{"compound": "N on O's site with added H near the interface of amorphous Al2O3 on amorphous In3GaZn2O8", "system": "6.9 Å into the amorphous In3GaZn2O8 from interface 1", "method": "HSE06 hybrid DFT", "remark": "one site in one model; a metastable level; the glass itself may hold the carrier; this method missed its lab check", "ε(+1/0) − E_VBM, a-In3GaZn2O8 [eV]": 0.84}